When the reaction Ru(C6H6)(chd)* → Ru(C6H6)* + chd* on Ru(0001) precovered with 7.5 O per nm² (1.59 nm² cell, chd: 1,3-cyclohexadiene) is calculated with harmonic transition-state theory on RPBE//rev-vdW-DF2 (remark: may be too fast, as any rise to the separated fragments isn't counted; the reactant is unbound in this method, so this means little), the log10 of the forward rate constant in s⁻¹ (200 °C) is -26.2, the log10 of the forward rate constant in s⁻¹ (300 °C) is -19.4 and the log10 of the forward rate constant in s⁻¹ (400 °C) is -14.5.